PBEsol+DMFT run on Mn3Co4Al (I4/mmm, no. 139), Co_Al (q = 0) center, supercell of 32 atoms finished: max. long-lived d moment (PM state) = 3.265 Bohr magnetons, maximum instantaneous local moment of a d shell = 3.482 Bohr magnetons
PBEsol+DMFT run on L12 TaCo3 (Pm-3m), Fe substituting for Ta, 1 in 8 finished: max. long-lived d moment (PM state) = 2.145 Bohr magnetons, maximum instantaneous local moment of a d shell = 2.538 Bohr magnetons